Calculated properties

Q: What does PBEsol give for the band of the O-H stretch of weakly hydrogen-bonded OH bonded to Si (the higher in wavenumber of 2 such; 2 modes per cell) at the reacting site before the step O-H* + Ru(EtCp)(dmpd) → O-Ru(dmpd)* + EtCpH (dmpd = 2,4-dimethylpentadienyl) on α-cristobalite SiO2(101) surface with 4.9 single silanol groups per nm² (1.6 nm² cell) (remark: such values missed their lab check in r2SCAN+rVV10)?
A: The intensity-weighted mean harmonic frequency is 3588 1/cm.